Simulation summary

HSE06+D3(BJ) run on Ti3S3Se2Te in P3m1 (remark: doubtful: it includes the strain energy of another functional's geometry) finished: formation energy from the elements = -1.32 eV per atom
DFT-PBEsol run on MgNiAgIn in P-42m finished: computed bandgap energy = 0.00 eV
N12 run on Hf3Mo2C3N2 in I4/mmm finished: atomic volume = 10.9 Å³/atom
DFT-r2SCAN run on CrCo2Sn in Fm-3m finished: stiffness matrix element C12 = 147.3 GPa, stiffness matrix element C44 = 128.1 GPa, largest local magnetic moment (spin contribution) = 2.560 Bohr magnetons, Voigt-Reuss-Hill Poisson ratio ν_VRH = 0.288, polycrystalline longitudinal elastic wave velocity vl = 5.783 km/s, transverse acoustic velocity vT in polycrystalline form = 3.157 km/s
DFT-r2SCAN run on ordered W1.5Mo0.5Si in Fmm2 finished: cell parameter a = 4.902 Å, b = 8.406 Å, length of lattice vector c = 8.412 Å, density = 13.48 g cm⁻³, average distance from each atom to its closest neighbor = 2.517 Å, shortest W–X distance (X in the first shell) = 2.549 Å
PET-OMat-S (machine-learned potential) run on Co3Ni in P4/mmm finished: atomic volume = 10.8 Å³/atom
DFT-PBEsol run on SrPd5Ge2 in Immm, under biaxial strain of +1.2% in the (001) plane finished: N(E) within ~0.2 eV of EF = 0.416 states/eV per atom, strain energy = 2.771 meV atom⁻¹, mean in-plane stress σ∥ (positive = tensile) = 2.155 GPa
DFT-HSE06 run on Ca2BiNbO6 in C2/m, -1% uniaxial strain along [010] finished: electron effective mass = 0.48 m₀
DFT-r2SCAN run on OsPt4Ni3 in I4/mmm finished: density = 17.62 g cm⁻³, average distance from each atom to its closest neighbor = 2.639 Å, cell parameter a = 3.811 Å, length of lattice vector c = 14.88 Å, ⟨d⟩ from the Os site to its 12 NNs = 2.685 Å
DFT-r2SCAN run on ordered Hg0.4Cd0.6Te in R3m, under biaxial strain of +2% in the (11-20) plane finished: atomic volume = 36.2 Å³/atom
PET-OMat-S (machine-learned potential) run on HfV2N in P4/nmm (remark: doubtful: the cell is unstable against strain in DFT) finished: GH = 81.47 GPa, E_Hill = 215.3 GPa, stiffness matrix element C11 = 332.6 GPa, stiffness matrix element C12 = 157.0 GPa, stiffness matrix element C13 = 128.1 GPa, stiffness matrix element C33 = 319.4 GPa
SCAN+rVV10 run on Hf4ZrS8Te2 in C2/m, at 1.5 GPa finished: N(E) within ~0.4 eV of EF = 0.168 states/eV per atom
rVV10 run on C18H16N2O4 in P-1, 1.5 GPa finished: lowest zone-center optical phonon frequency (negative if imaginary) = 70.00 cm-1
mBJ run on GaAl3BN5 in R3m, at the lattice parameters of InAl3BN5 finished: computed bandgap energy = 3.59 eV
DFT-PBEsol run on Mo4AgGeC2 in P-6m2 (remark: without LO-TO splitting) finished: highest optical phonon frequency at Γ = 633 cm-1
PET-MAD-S 1.6 (machine-learned potential) run on PtCu3 in Pm-3m, +2% biaxial strain in the (110) plane finished: atomic volume = 12.8 Å³/atom